{"compound": "Ag6InSn", "space_group": "P-6m2", "system": "neutral Sn_i center, cell size N_atoms = 24", "method": "r2SCAN+D3(BJ)-ATM+SOC", "remark": "doubtful", "density of states within about 0.4 eV of the Fermi energy [states/eV per atom]": 0.254}